Computed values

## HoBiO₃ (space group No. 161)
r2SCAN, at 0 K, by one route results
spontaneous polarisation: 112.2 μC/cm²